Computed values

crystal	symmetry	case	method	remark	result
TlLi2	Cmcm	r2SCAN structure, axes a < c < b	PBEsol	-	ballistic conductance per unit area across the (111) plane 0.546 ×10¹⁵ S/m²
OsYB2	Pnma	r2SCAN structure, axes b < a < c	PBEsol	-	ballistic conductance per unit area across the (111) plane 0.247 ×10¹⁵ S/m²
Cd2PtBa	Cmcm	r2SCAN structure, axes a < c < b	LAK	-	ballistic conductance per unit area across the (111) plane 0.426 ×10¹⁵ S/m²
Ir3ScB4	P63/m	r2SCAN structure	r²SCAN + spin-orbit coupling	-	ballistic conductance per unit area across the (0001) plane 0.128 ×10¹⁵ S/m²; ballistic conductance per unit area across the (10-10) plane 0.0978 ×10¹⁵ S/m²; ballistic conductance per unit area across the (11-20) plane 0.0968 ×10¹⁵ S/m²; ballistic conductance per unit area across the (10-11) plane 0.124 ×10¹⁵ S/m²
Pd2Ta	Immm	-	LAK	not checked against measurements	ballistic conductance per unit area across the (001) plane 0.493 ×10¹⁵ S/m²; ballistic conductance per unit area across the (100) plane 0.911 ×10¹⁵ S/m²; ballistic conductance per unit area across the (010) plane 0.881 ×10¹⁵ S/m²; ballistic conductance per unit area across the (110) plane 0.893 ×10¹⁵ S/m²; ballistic conductance per unit area across the (101) plane 0.896 ×10¹⁵ S/m²; ballistic conductance per unit area across the (011) plane 0.829 ×10¹⁵ S/m²
δ′-LiAl3	-	r2SCAN structure	HSE06	-	ballistic conductance per unit area across the (001) plane 0.903 ×10¹⁵ S/m²; ballistic conductance per unit area across the (110) plane 0.915 ×10¹⁵ S/m²; ballistic conductance per unit area across the (111) plane 0.889 ×10¹⁵ S/m²
Ni2MgP	Pnma	r2SCAN structure, axes c < b < a	LAK	-	ballistic conductance per unit area across the (111) plane 0.318 ×10¹⁵ S/m²
Ru8La3B6	Fmmm	r2SCAN structure, axes a < b < c	HSE06	-	ballistic conductance per unit area across the (001) plane 0.318 ×10¹⁵ S/m²; ballistic conductance per unit area across the (100) plane 0.464 ×10¹⁵ S/m²; ballistic conductance per unit area across the (010) plane 0.347 ×10¹⁵ S/m²; ballistic conductance per unit area across the (110) plane 0.453 ×10¹⁵ S/m²; ballistic conductance per unit area across the (101) plane 0.462 ×10¹⁵ S/m²; ballistic conductance per unit area across the (011) plane 0.373 ×10¹⁵ S/m²
PtCd	P4/mmm	r2SCAN structure	PBEsol	-	ballistic conductance per unit area across the (001) plane 0.777 ×10¹⁵ S/m²; ballistic conductance per unit area across the (100) plane 0.653 ×10¹⁵ S/m²; ballistic conductance per unit area across the (110) plane 0.595 ×10¹⁵ S/m²; ballistic conductance per unit area across the (101) plane 0.668 ×10¹⁵ S/m²; ballistic conductance per unit area across the (111) plane 0.639 ×10¹⁵ S/m²
InAuCa	Pnma	r2SCAN structure, axes b < a < c	HSE06	-	ballistic conductance per unit area across the (001) plane 0.353 ×10¹⁵ S/m²; ballistic conductance per unit area across the (100) plane 0.263 ×10¹⁵ S/m²; ballistic conductance per unit area across the (010) plane 0.390 ×10¹⁵ S/m²; ballistic conductance per unit area across the (110) plane 0.364 ×10¹⁵ S/m²; ballistic conductance per unit area across the (101) plane 0.322 ×10¹⁵ S/m²; ballistic conductance per unit area across the (011) plane 0.391 ×10¹⁵ S/m²
Au3Lu	Pmmn	r2SCAN structure, axes a < c < b	PBEsol	-	ballistic conductance per unit area across the (111) plane 0.532 ×10¹⁵ S/m²
NiZnSb	F-43m	r2SCAN structure	LAK	-	ballistic conductance per unit area across the (001) plane 0.748 ×10¹⁵ S/m²; ballistic conductance per unit area across the (110) plane 0.737 ×10¹⁵ S/m²; ballistic conductance per unit area across the (111) plane 0.784 ×10¹⁵ S/m²